crystal & space group & system & functional & remark & result \\
\hline
ordered Hf0.5Ti2.5Sn2 & P4/m & - & DFT-HSE06 & - & density of states within about 0.2 eV of the Fermi level 0.596 states/eV per atom \\
Nb2BiS6 & C2/m & (001) biaxial strain, ε = -1.5% & DFT-HSE06 & - & density of states within about 0.2 eV of the Fermi level 0.103 states/eV per atom \\
Mn4GeTe5 & R-3m & - & optB88-vdW & not the ground state & density of states within about 0.2 eV of the Fermi level 0.580 states/eV per atom; spin polarisation near the Fermi level -20.64 %; largest spin moment on one atom 4.172 μB \\
HfSbTe4 & C2/m & - & vdW-DF & - & density of states within about 0.2 eV of the Fermi level 0.478 states/eV per atom \\
Mg2HfBiO6 & R3 & (0001) biaxial strain, ε = -1.2% & rSCAN & - & density of states within about 0.2 eV of the Fermi level 0.483 states/eV per atom \\
SnTe3 & P4/nmm & P4/nmm symmetry prior to optimization & r²SCAN+rVV10 & - & density of states within about 0.2 eV of the Fermi level 0.425 states/eV per atom \\
MoPd5 & Cmmm & - & optB88-vdW & - & density of states within about 0.2 eV of the Fermi level 0.905 states/eV per atom \\
ScInCS & P2/m & +1.5% strain applied along the [001] axis & OFR2 & - & density of states within about 0.2 eV of the Fermi level 0.149 states/eV per atom \\
Ti2W3Ni & C2 & pressure: 2 GPa & DFT-HSE06 & - & density of states within about 0.2 eV of the Fermi level 0.513 states/eV per atom \\
Cd2PbSiAs4 & I-42m & - & DFT-PBEsol & - & density of states within about 0.2 eV of the Fermi level 0.203 states/eV per atom \\
NiFe3O6 & Cmmm & - & DFT-HSE06 & - & density of states within about 0.2 eV of the Fermi level 0.087 states/eV per atom; spin polarisation near the Fermi level -56.07 %; largest spin moment on one atom 4.117 μB \\
CrCo3 & I4/mmm & - & MVS & doubtful & density of states within about 0.2 eV of the Fermi level 1.024 states/eV per atom; mean Fermi velocity 3.170 10⁵ m/s; spin polarisation near the Fermi level -67.03 %; largest spin moment on one atom 2.666 μB \\
Ba5In & P4/mmm & - & DFT-PBEsol & - & density of states within about 0.2 eV of the Fermi level 1.497 states/eV per atom \\
TiAu4 & I4/m & +0.5% strain applied along the [100] axis & MS-B86bl & - & density of states within about 0.2 eV of the Fermi level 0.598 states/eV per atom \\
ScMnPt4 & F-43m & - & DFT-r2SCAN & - & density of states within about 0.2 eV of the Fermi level 0.557 states/eV per atom; spin polarisation near the Fermi level -33.46 %; largest spin moment on one atom 4.357 μB \\
ordered TiSi0.5Ge0.5 & Pmmm & under +4.5% shear between [001] and [100] & LAK & - & density of states within about 0.2 eV of the Fermi level 0.529 states/eV per atom; mean Fermi velocity 3.913 10⁵ m/s; energy relative to the unstrained cell 6.534 meV/atom; shear stress 2.886 GPa \\